tetragonal AlGa₂Sb₃ (I4̄m2, no. 119), substitutional Zn on the Ga site, (001)-oriented, in-plane biaxial strain of -1%, 1 of 10 sites doped by GGA-PBEsol (remark: doubtful) → substitution energy 0.4 eV